Simulation summary

r²SCAN+U run on KNaCuP2O7 in P2_1/c, no. 14 finished: electric field gradient Vzz at K = -1.28 ×10²¹ V/m², η of the EFG at K = 0.61, magnitude of the K quadrupole coupling constant = 1.86 MHz, K NQR frequency ν_NQR (highest line) = 0.989 MHz, electric field gradient Vzz at Na = 0.57 ×10²¹ V/m², η of the EFG at Na = 0.41
r²SCAN+rVV10 run on KCaI2Br in P21/m finished: electric field gradient Vzz at K = 1.09 ×10²¹ V/m², η of the EFG at K = 0.71, magnitude of the K quadrupole coupling constant = 1.59 MHz, K NQR frequency ν_NQR (highest line) = 0.860 MHz, electric field gradient Vzz at Ca = -1.28 ×10²¹ V/m², η of the EFG at Ca = 0.57
r²SCAN run on Ti4VH10 in I4/m, no. 87 finished: electric field gradient Vzz at Ti = -0.57 ×10²¹ V/m², η of the EFG at Ti = 0.86, magnitude of the Ti quadrupole coupling constant = 3.38 MHz, Ti NQR frequency ν_NQR (highest line) = 0.665 MHz, electric field gradient Vzz at V = 0.84 ×10²¹ V/m², η of the EFG at V = 0.00
r²SCAN run on Ba2NiZnN in P4/mmm, no. 123 finished: electric field gradient Vzz at Ni = -2.15 ×10²¹ V/m², η of the EFG at Ni = 0.00, magnitude of the Ni quadrupole coupling constant = 8.43 MHz, Ni NQR frequency ν_NQR (highest line) = 4.21 MHz, electric field gradient Vzz at Zn = -3.16 ×10²¹ V/m², η of the EFG at Zn = 0.00
r²SCAN run on Ca2NiZn7 in P-4m2 finished: electric field gradient Vzz at Ca = 0.67 ×10²¹ V/m², η of the EFG at Ca = 0.00, magnitude of the Ca quadrupole coupling constant = 0.657 MHz, Ca NQR frequency ν_NQR (highest line) = 0.141 MHz, electric field gradient Vzz at Ni = -1.18 ×10²¹ V/m², η of the EFG at Ni = 0.00
r²SCAN+U run on MgMo2O5 in Cmcm, no. 63 finished: electric field gradient Vzz at Mg = 0.70 ×10²¹ V/m², η of the EFG at Mg = 0.78, magnitude of the Mg quadrupole coupling constant = 3.35 MHz, Mg NQR frequency ν_NQR (highest line) = 0.917 MHz, electric field gradient Vzz at Mo = -13.7 ×10²¹ V/m², η of the EFG at Mo = 0.21
r²SCAN+rVV10 run on MgCdSeS in P3m1, no. 156 finished: electric field gradient Vzz at Se = -1.88 ×10²¹ V/m², η of the EFG at Se = 0.00, electric field gradient Vzz at S = 2.22 ×10²¹ V/m², η of the EFG at S = 0.00, magnitude of the S quadrupole coupling constant = 3.72 MHz, S NQR frequency ν_NQR (highest line) = 1.86 MHz
r²SCAN+rVV10 run on C15H16INORu in P-1, no. 2 finished: electric field gradient Vzz at N = -4.59 ×10²¹ V/m², η of the EFG at N = 0.10, magnitude of the N quadrupole coupling constant = 2.27 MHz, N NQR frequency ν_NQR (highest line) = 1.76 MHz, electric field gradient Vzz at Ru = 12.4 ×10²¹ V/m², η of the EFG at Ru = 0.55